DFT results

r2SCAN meta-GGA predicts that a (100)-oriented surface of orthorhombic CuMg14AlO16 (space group Pmmm, orthorhombic) (remark: may be polar) has an E_surf of 1.0 J/m². HSE06 hybrid DFT gives tetragonal CuMg15Ni16O32 (space group I4/mmm, tetragonal) a cell volume per atom of 9 Å³/atom. r2SCAN meta-GGA gives hexagonal Zn2ZrON2 (space group P6_3mc, hexagonal) a magnetic moment of 0.0 μ_B/atom. r²SCAN+rVV10 gives triclinic Cs2PbSnTe4 (space group P-1, triclinic) a magnetic moment of 0.0 μ_B/atom. HSE06 hybrid DFT predicts that CaY15NiIn15O48 (space group P1) has a ρ of 6.39 g/cc and an energy relative to the most stable decomposition products of 70 meV atom⁻¹. r2SCAN meta-GGA gives tetragonal YO(OH) (yttrium oxyhydroxide) (space group I4/m, tetragonal) a cell volume per atom of 15 Å³/atom. RPBE predicts that the (114) surface of RhCu12Ga3 (space group P4/mmm) (slab: large) has a RPBE-calculated hydrogen adsorption energy ΔE_H* of -0.41 eV, an E_ads of CH3 (RPBE) of 1.05 eV and a relative adsorption energy Ead(H) − Ead(CH3) at the RPBE level of -1.46 eV. In experiments on AuAl2 (Fm-3m), the formation enthalpy is -30.2 kcal/mol (298 K). r2SCAN meta-GGA predicts that purple plague (AuAl2) has an E_f of -0.5 eV per atom. r2SCAN meta-GGA gives monoclinic Pb4TiO6 (space group Cc, monoclinic) an E_f of -1.7 eV per atom. r²SCAN+rVV10 predicts that triclinic Rb6SbTe5O11F7 (space group P-1, triclinic) has an E_f of -2.0 eV per atom. RPBE predicts that hexagonal NiZn3 (space group P6_3cm, hexagonal) (remark: on (11−22)) has a zero-charge potential calculated with the RPBE functional of -0.57 V and an EDL capacitance calculated with the RPBE functional of 19.2 μF/cm². r2SCAN meta-GGA predicts that tetragonal Li2MgNi (space group P4mm, tetragonal) has an E_f of 0.0 eV per atom. r2SCAN meta-GGA gives RePt (space group Pmma) a magnetic moment of 0.0 μ_B/atom. HSE06 hybrid DFT gives orthorhombic GeSi7 (space group Pmma, orthorhombic) a calculated VBM–CBM gap of 1.0 eV. r²SCAN+U gives orthorhombic Fe3(BO3)2 (space group Pnnm, orthorhombic) a modulus of rigidity of 54 GPa and an E-modulus of 144 GPa. r2SCAN meta-GGA predicts that triclinic BeAl2SiO6 (space group P-1, triclinic) has a magnetic moment of 0.0 μ_B/atom. a fit to the RPA's screening (on r²SCAN's bands) predicts that rhombohedral HgCdTe2 (space group R3m, rhombohedral) has a screening parameter μ of 1.12 Å⁻¹. r²SCAN+rVV10 predicts that rhombohedral K4PbF6 (space group R-3c, rhombohedral) has a modulus of rigidity of 10 GPa and an E-modulus of 26 GPa. r2SCAN meta-GGA gives rhombohedral Ti2Be17 (space group R-3m, rhombohedral) an E_f of -0.2 eV per atom. r²SCAN+rVV10 gives a (001)-oriented surface of orthorhombic K6Bi2O (space group Amm2, orthorhombic) an E_surf of 0.3 J/m². DD-r²SCANH with spin-orbit coupling predicts that tetragonal La2O2Te (lanthanum oxytelluride) (space group I4/mmm, tetragonal) has a calculated VBM–CBM gap of 3.1 eV. HSE06 hybrid DFT gives Hf2TiO6 (space group P21/c) a calculated VBM–CBM gap of 4.8 eV. r2SCAN meta-GGA gives a (130)-oriented surface of orthorhombic CaGeI4 (space group Cmmm, orthorhombic) an E_surf of 0.1 J/m². GGA-PBEsol gives HfZr2TiC2N2 (space group Cmmm) a modulus of rigidity of 189 GPa and an E-modulus of 458 GPa.